Calculated properties

WRh [No. 51] by r2SCAN → electron-phonon coupling constant λ 0.601, electrons' mean free path at 300 K 6.115 nm
CuAl<sub>3</sub> [No. 59] by PBEsol → electron-phonon coupling constant λ 0.353, electrons' mean free path at 300 K 18.04 nm
Mg<sub>3</sub>Al [No. 221] by PBEsol → electron-phonon coupling constant λ 0.350, electrons' mean free path at 300 K 17.03 nm
Sr2LiSi [Amm2], on the lattice of Sr2CuSi by r2SCAN → electron-phonon coupling constant λ 0.553, electrons' mean free path at 300 K 2.760 nm
TaMo<sub>2</sub> [No. 227] by PBEsol (remark: doubtful) → electron-phonon coupling constant λ 1.326, electrons' mean free path at 300 K 1.348 nm
ordered W<sub>0.5</sub>Mo<sub>0.5</sub>Ru<sub>2</sub>Cu [No. 38] by r2SCAN → electron-phonon coupling constant λ 0.584, electrons' mean free path at 300 K 2.620 nm
Nb<sub>3</sub>Ru [No. 225] by r2SCAN → electron-phonon coupling constant λ 0.298, electrons' mean free path at 300 K 11.43 nm
Nb<sub>2</sub>Ti<sub>2</sub>CN<sub>3</sub> [No. 10] by r2SCAN → electron-phonon coupling constant λ 0.712, electrons' mean free path at 300 K 3.215 nm
V<sub>5</sub>W<sub>3</sub> [No. 65], on the lattice of Ta5W3 by PBEsol → electron-phonon coupling constant λ 0.979, electrons' mean free path at 300 K 2.353 nm
V<sub>3</sub>Ru [No. 71] by r2SCAN → electron-phonon coupling constant λ 0.323, electrons' mean free path at 300 K 10.32 nm
ScLa<sub>2</sub> [No. 15] by PBEsol (remark: doubtful) → electron-phonon coupling constant λ 1.967, electrons' mean free path at 300 K 0.709 nm
Zr<sub>2</sub>CN [No. 51] by r2SCAN → electron-phonon coupling constant λ 0.985, electrons' mean free path at 300 K 3.426 nm
Ca<sub>2</sub>PdRh [No. 225], on the lattice of Ca2PdAu by PBEsol → electron-phonon coupling constant λ 0.127, electrons' mean free path at 300 K 23.40 nm
CaPdCu [No. 74] by r2SCAN → electron-phonon coupling constant λ 0.141, electrons' mean free path at 300 K 22.68 nm
Zr3TiSi4 [Pm] by r2SCAN → electron-phonon coupling constant λ 0.147, electrons' mean free path at 300 K 15.30 nm
Ti<sub>3</sub>In [No. 59] by PBEsol → electron-phonon coupling constant λ 0.404, electrons' mean free path at 300 K 2.646 nm
fcc iridium [No. 225], -0.8% uniaxial strain along [110] by r2SCAN → electron-phonon coupling constant λ 0.422, electrons' mean free path at 300 K 8.765 nm [measured: unstrained Ir (fcc, Fm-3m): electron–phonon coupling constant 0.35]
Sc3Al [Pm-3m] by PBEsol (remark: doubtful: two programs disagree under PBEsol) → electron-phonon coupling constant λ 0.437
VW<sub>2</sub>CN<sub>2</sub> [No. 38], on the lattice of NbW2CN2 by r2SCAN → electron-phonon coupling constant λ 0.479, electrons' mean free path at 300 K 5.148 nm
VW2C2N [Amm2], on the lattice of NbW2C2N by PBEsol (remark: doubtful) → electron-phonon coupling constant λ 0.104, electrons' mean free path at 300 K 21.42 nm
PdSbSe [No. 31] by r2SCAN → electron-phonon coupling constant λ 0.426, electrons' mean free path at 300 K 6.630 nm
TaVMoRh [No. 216] by r2SCAN → electron-phonon coupling constant λ 0.866, electrons' mean free path at 300 K 1.988 nm
PdTeSe [No. 11] by PBEsol → electron-phonon coupling constant λ 0.453, electrons' mean free path at 300 K 7.350 nm
B19 CdAu by r2SCAN → electron-phonon coupling constant λ 0.475, electrons' mean free path at 300 K 12.84 nm
RhGa [No. 221], on the lattice of CoGa by PBEsol → electron-phonon coupling constant λ 0.169, electrons' mean free path at 300 K 29.19 nm
NiCuAl [No. 44], on the lattice of PtCuAl by r2SCAN → electron-phonon coupling constant λ 0.325, electrons' mean free path at 300 K 9.156 nm
AuIn [No. 2] by PBEsol → electron-phonon coupling constant λ 0.397, electrons' mean free path at 300 K 14.64 nm
IrRu3 [Cmmm] by r2SCAN → electron-phonon coupling constant λ 0.631, electrons' mean free path at 300 K 6.135 nm
Y<sub>4</sub>SiSeS<sub>2</sub> [No. 10] by r2SCAN → electron-phonon coupling constant λ 0.317, electrons' mean free path at 300 K 8.874 nm
SrCu<sub>4</sub>In [No. 216] by r2SCAN → electron-phonon coupling constant λ 0.350, electrons' mean free path at 300 K 7.895 nm
TaWMo<sub>2</sub>N<sub>4</sub> [No. 38] by r2SCAN → electron-phonon coupling constant λ 1.181, electrons' mean free path at 300 K 2.683 nm
CuAl [No. 6] by PBEsol → electron-phonon coupling constant λ 0.303, electrons' mean free path at 300 K 13.30 nm